With r2SCAN+rVV10, we obtain for a (111)-oriented simple cubic Bi surface [Pm-3m, no. 221] (Bi-terminated, with Bi beneath) an outer atoms move out from slab middle (Bi) of 0.15 Å.